First-principles data

compound  symmetry  method  mean Bader charge (La) [e]  mean Bader charge (Pd) [e]  mean Bader charge (S) [e]
monoclinic PdLa4S7  C2/m, monoclinic  DFT (r2SCAN)  1.93  0.34  -1.15